Calculated properties

| Crystal | Space group | Case | Functional | Remark | Result |
|---|---|---|---|---|---|
| orthorhombic BeMgCd₂Te₂Se₂ | Cmm2, no. 35 | - | PBEsol | - | formation energy -0.58 eV/atom |
| trigonal MnNiPdSe₆ | P312, no. 149 | - | r²SCAN+rVV10 | not the ground state | density ρ 6.492 g/cm³; nearest-neighbor distance averaged over all atoms 2.425 Å; cell parameter a 6.267 Å; length of lattice vector c 5.218 Å; Se-site bond length averaged over the 3 nearest neighbours 2.463 Å |
| monoclinic CsRb₂InBr₃Cl | Pm, no. 6 | under biaxial strain of -1.6% in the (001) plane | LDA | - | computed band-gap energy 3.12 eV |
| monoclinic AgCdGaSe₃ | Cm, no. 8 | - | HSE12 | - | computed smallest valence-to-conduction band gap at the same k-point 1.163 eV |
| tetragonal Rh₂GaB₂ | I4/mmm, no. 139 | - | vdW-DF-C09 | - | V/N 11.1 Å³ per atom |
| rhombohedral K₃YI₆ | R-3, no. 148 | - | HSE06 | - | computed band-gap energy 4.59 eV |
| tetragonal CsZn₄BiAs₂ | P4/mmm, no. 123 | P = 1 GPa | SCAN | - | DOS within ~0.2 eV of EF 0.086 states/eV per atom |
| monoclinic CaYTeSe | Cm, no. 8 | - | N12 | - | V/N 26.4 Å³ per atom |
| monoclinic Fe₂NiPd | C2/m, no. 12 | - | PBEsol | - | DOS within ~0.4 eV of EF 0.744 states/eV per atom; near-EF spin polarization -45.93 %; maximum site-projected spin moment 2.754 μB |
| tetragonal Hf₄RhIn | P4/mmm, no. 123 | under biaxial strain of -1.2% in the (001) plane | r2SCAN | without LO-TO splitting | maximum zone-center phonon frequency (no LO-TO splitting) 170 cm^-1 |
| rhombohedral ZnZrF₆ | R-3, no. 148 | uniaxial [0001] strain of -1.6% | PET-OMAD-S (machine-learned potential) | - | V/N 16.0 Å³ per atom |
| rhombohedral CaMgPH | R-3m, no. 166 | - | SevenNet-l3i5 (machine-learned potential) | - | softest optical mode frequency at q = 0 (negative if unstable) 111.4 cm^-1 |
| triclinic Lu₅TlWO₁₂ | P1, no. 1 | - | HSE12+SOC | - | computed smallest valence-to-conduction band gap at the same k-point 4.536 eV |
| monoclinic As₃PTe₆ | Cm, no. 8 | - | mBEEF | doubtful | hole effective mass (harmonic mean over directions) 0.169 m_e |
| monoclinic Ca₃YAu₄Li₄ | Cm, no. 8 | - | PBEsol | - | DOS within ~0.4 eV of EF 0.557 states/eV per atom; frequency of the highest optical mode at Γ in the computed cell 386.6 cm^-1; energy of mixing ΔE_mix (reference states: CaAuLi and YAuLi, both in space group Imm2) -2.255 meV atom⁻¹ |
| Ta2V3Al | R-3m | - | r2SCAN | - | DOS within ~0.4 eV of EF 1.030 states/eV per atom; frequency of the highest optical mode at Γ in the computed cell 466.6 cm^-1 |